Calculated properties

Ir4YLa in F-43m, #216 by GGA-PBEsol → ⟨ρλ⟩ (orientational average) 32.68 10⁻¹⁶ Ω m², ν (Hill average) 0.325, isotropic aggregate VP 4.528 km/s, shear sound speed (polycrystalline) 2.304 km/s, Debye temperature from elastic constants 292.8 K
MgRhZn in I4mm by GGA-PBEsol → ⟨ρλ⟩ (orientational average) 13.85 10⁻¹⁶ Ω m², ab-plane ρ × λ 15.71 10⁻¹⁶ Ω m², product of resistivity and electron mean free path along the c direction 11.20 10⁻¹⁶ Ω m², ν (Hill average) 0.268, isotropic aggregate VP 4.870 km/s, shear sound speed (polycrystalline) 2.744 km/s
ZrIn2Si in I4/mmm by GGA-PBEsol → ⟨ρλ⟩ (orientational average) 11.48 10⁻¹⁶ Ω m², ab-plane ρ × λ 11.67 10⁻¹⁶ Ω m², product of resistivity and electron mean free path along the c direction 11.12 10⁻¹⁶ Ω m², ν (Hill average) 0.299, isotropic aggregate VP 4.660 km/s, shear sound speed (polycrystalline) 2.493 km/s
YZn2 in P6/mmm, #191 by GGA-PBEsol → ⟨ρλ⟩ (orientational average) 10.41 10⁻¹⁶ Ω m², ab-plane ρ × λ 13.98 10⁻¹⁶ Ω m², product of resistivity and electron mean free path along the c direction 6.895 10⁻¹⁶ Ω m², ν (Hill average) 0.257, isotropic aggregate VP 4.617 km/s, shear sound speed (polycrystalline) 2.639 km/s
AgPd2B in R3m, #160 by GGA-PBEsol → ⟨ρλ⟩ (orientational average) 12.69 10⁻¹⁶ Ω m², ab-plane ρ × λ 13.61 10⁻¹⁶ Ω m², product of resistivity and electron mean free path along the c direction 11.19 10⁻¹⁶ Ω m², ν (Hill average) 0.394, isotropic aggregate VP 4.330 km/s, shear sound speed (polycrystalline) 1.815 km/s
Ti3Rh2Ag in P4/mmm by GGA-PBEsol → ⟨ρλ⟩ (orientational average) 7.691 10⁻¹⁶ Ω m², ab-plane ρ × λ 7.111 10⁻¹⁶ Ω m², product of resistivity and electron mean free path along the c direction 9.192 10⁻¹⁶ Ω m², ν (Hill average) 0.377, isotropic aggregate VP 5.172 km/s, shear sound speed (polycrystalline) 2.296 km/s
Ni2AgMo in I-4m2, #119, using the MoRuNi2 cell parameters by GGA-PBEsol → ⟨ρλ⟩ (orientational average) 9.799 10⁻¹⁶ Ω m², ab-plane ρ × λ 7.929 10⁻¹⁶ Ω m², product of resistivity and electron mean free path along the c direction 18.55 10⁻¹⁶ Ω m²
Hf2RuCu in P4/mmm by GGA-PBEsol → ⟨ρλ⟩ (orientational average) 11.13 10⁻¹⁶ Ω m², ab-plane ρ × λ 10.75 10⁻¹⁶ Ω m², product of resistivity and electron mean free path along the c direction 11.97 10⁻¹⁶ Ω m², ν (Hill average) 0.328, isotropic aggregate VP 4.440 km/s, shear sound speed (polycrystalline) 2.248 km/s